Computed values

Crystal; Space group; System; Theory; Result
Ga6N5P; P3m1; O substituting for N (site 2 of 5), 1 in 15; PBEsol; D(E) averaged from about 0.4 eV below to about 0.4 eV above E_F 0.111 states/eV per atom
AlGaMo₆; Pm3̄, No. 200; neutral aluminum antisite on the gallium site (Al_Ga), 32-atom supercell; revPBE; D(E) averaged from about 0.4 eV below to about 0.4 eV above E_F 0.436 states/eV per atom
Ni₂B (dinickel boride); I4/mcm, No. 140; neutral vacancy on the boron sublattice (V_B), 24-atom supercell; PBE; D(E) averaged from about 0.4 eV below to about 0.4 eV above E_F 0.751 states/eV per atom
ZrHfN₂; P4/nmm, No. 129; -; LDA; D(E) averaged from about 0.4 eV below to about 0.4 eV above E_F 0.298 states/eV per atom
CoFeTaSc; P4mm, No. 99; -; PBE; "D(E) averaged from about 0.4 eV below to about 0.4 eV above E_F 0.686 states/eV per atom; spin polarisation of the electronic states near the Fermi level 37.88 %; maximum spin magnetic moment on a single atom 0.842 Bohr magnetons"
GaInAsSb; P3m1, No. 156; tin dopant on an antimony site (Sn_Sb), 25% Sn-doped; PBE; D(E) averaged from about 0.4 eV below to about 0.4 eV above E_F 0.194 states/eV per atom
AlLa₆Mg; P4/mmm, No. 123; -; PBEsol; D(E) averaged from about 0.4 eV below to about 0.4 eV above E_F 1.271 states/eV per atom
1T-titanium(IV) sulfide; -; scandium dopant on a titanium site (Sc_Ti), +3% equibiaxial strain parallel to (0001), Sc doping level 25%; LDA; D(E) averaged from about 0.4 eV below to about 0.4 eV above E_F 0.240 states/eV per atom
IrTaSi; Pnma, No. 62; ruthenium dopant on an iridium site (Ru_Ir), 1-in-8 replacement; PBEsol; D(E) averaged from about 0.4 eV below to about 0.4 eV above E_F 0.349 states/eV per atom
Re2C; P63/mmc; Fe substituting for Re, 1 in 16; PBEsol; D(E) averaged from about 0.4 eV below to about 0.4 eV above E_F 0.302 states/eV per atom
IrO2; P42/mnm; Cr substituting for Ir, 1 in 8; BLYP; "D(E) averaged from about 0.4 eV below to about 0.4 eV above E_F 0.448 states/eV per atom; spin polarisation of the electronic states near the Fermi level 7.07 %; maximum spin magnetic moment on a single atom 2.142 Bohr magnetons"
Remeika phase Sn₁₃Co₄La₃; -; neutral vacancy on the tin sublattice (V_Sn) (12-fold site), 40-atom supercell; LAK; D(E) averaged from about 0.4 eV below to about 0.4 eV above E_F 0.322 states/eV per atom